Computed values

(101)-oriented PdRh₄Ta₅ surface (P4/mmm, #123), d_slab = 11.2 Å
functional: r²SCAN
mean nearest-neighbour distance: 2.694 Å
slab thickness d between the centres of the outermost atoms: 10.39 Å
shortest nearest-neighbor distance: 2.613 Å